r2SCAN predicts that Ca(H2PO2)2 (C2/c) has a calculated band gap of 6.33 eV.
r2SCAN predicts that AuCa26S27 (#139) has a calculated band gap of 0.56 eV.
r2SCAN gives VSmB4 (#55) (remark: 4f levels left out) a calculated band gap of 0.00 eV.
r2SCAN gives Cr2LuSi2 (#139) a calculated band gap of 0.00 eV.